DFT results

Within r2SCAN on HSE06 geometries, a hydrogen–vacancy defect pair (H_i–V_N) in cubic BN (#216) (charge +1, spin 1/2, about C3v symmetry, nucleus: B with 3 N at 1.49 to 1.51 Å, 1.98 Å from the atom with the most spin, mean of 3 alike) is found to have a boron-11 quadrupole coupling constant (QCC) of 2.76 MHz and a Voronoi atomic spin population ρ of 0.159 electrons.